Computed values

[r²SCAN] B at the Σ5 (210)/[001] symmetric tilt GB in body-centred cubic W, A = 0.90 nm² per solute (remark: not checked against measurements): energy change on moving the solute from an interstitial site in bulk W to its most stable site on either fracture surface = -4.00 eV